First-principles data

Within HSE06, an O vacancy with added Cl near the interface of orthorhombic Hf0.5Zr0.5O2(100) on amorphous Al2O3 (0.0 Å into the amorphous Al2O3 from interface 1) (remark: one site in one model; a metastable level; this method missed its lab check) is found to have a defect charge transition energy (+1/0) above the valence band edge of orthorhombic Hf0.5Zr0.5O2 of 5.22 eV and a defect charge transition energy (0/-1) above the valence band edge of orthorhombic Hf0.5Zr0.5O2 of 5.11 eV.

the V_O + 2H defect close to the orthorhombic Hf0.5Zr0.5O2(100)/amorphous SiO2 interface (a-SiO2 side of interface 1, d = 1.9 Å) was studied in HSE06 (remark: one site in one model; a metastable level; the passivant doesn't stay bonded at the defect; this method missed its lab check), where its defect charge transition energy (+2/+1) above the valence band edge of orthorhombic Hf0.5Zr0.5O2 equals 5.36 eV, its defect charge transition energy (+1/0) above the valence band edge of orthorhombic Hf0.5Zr0.5O2 equals 1.98 eV, its defect charge transition energy (0/-1) above the valence band edge of orthorhombic Hf0.5Zr0.5O2 equals 5.29 eV and its defect charge transition energy (-1/-2) above the valence band edge of orthorhombic Hf0.5Zr0.5O2 equals 4.02 eV.